DFT-LDA predicts that a nanosheet of monoclinic Mo4WS4Se6 (Cm, no. 8) (1 layer) has an electron effective mass m* of 0.47 m₀.

MS2 predicts that hexagonal NiCl2 (P6_3mc, no. 186) (remark: doubtful) has an electron effective mass m* of 1.54 m₀.

r2SCAN+rVV10 predicts that a nanosheet of rhombohedral PtMn3S8 (R-3m, no. 166) (2 layers) has an electron effective mass m* of 0.54 m₀.

HISS gives monoclinic AlGaSc2N4 (C2/m, no. 12) (remark: doubtful) an electron effective mass m* of 0.43 m₀.

r2SCAN meta-GGA gives orthorhombic PtPdF8 (Imm2, no. 44) (remark: doubtful) an electron effective mass m* of 3.14 m₀.

vdW-DF2 predicts that RhPCl2 (P3m1) has an electron effective mass m* of 0.67 m₀.

DFT (PBEsol) gives orthorhombic SrBa2Cl6 (Immm, no. 71) (remark: doubtful) an electron effective mass m* of 0.90 m₀.

WC predicts that monoclinic SnAlScZnN4 (Pm, no. 6) has an electron effective mass m* of 0.18 m₀.

rVV10 predicts that Hf2Ti2SnS10 (C2/m) (remark: doubtful) has an electron effective mass m* of 0.74 m₀.

mBEEF gives orthorhombic Ag2SiSTe2 (Cmc2_1, no. 36) an electron effective mass m* of 0.18 m₀.

r2SCAN+rVV10 gives a nanosheet of monoclinic Ga2InTe3 (Cm, no. 8) (2 layers) an electron effective mass m* of 0.27 m₀.

r2SCAN meta-GGA gives monoclinic AlLaGeO5 (C2/c, no. 15) an electron effective mass m* of 0.43 m₀.